Crystal; Symmetry; Theory; Reciprocal of the direction-averaged inverse hole effective mass [m0]
InGa5Te4S2; Cm, No. 8; r²SCAN+D3(BJ); 0.598